Calculated properties

an O vacancy with added Cl near the interface of amorphous SiO2 on amorphous InGaZnO4 (model 2), 1.7 Å into the amorphous SiO2 from interface 1
functional: r2SCAN meta-GGA
remark: one site in one model; one charge is only metastable; a nearby site is lower; a lower state of another sort isn't counted; the same calculation in HSE06 missed its lab check
E(+1/0) − EV, with EV of amorphous InGaZnO4: 2.67 eV

defect complex of an oxygen vacancy and an added hydrogen atom near the a-Al2O3/a-InGaZnO4 heterointerface, within non-crystalline InGaZnO4, 2.5 Å from interface no. 2
functional: TASK
remark: one site in one model; the glass itself may hold the carrier; the passivant doesn't stay bonded at the defect; includes a wider rearrangement of the stack; its depth differs with its charge; the same calculation in HSE06 missed its lab check
E(+3/+1) − EV, with EV of amorphous InGaZnO4: 2.10 eV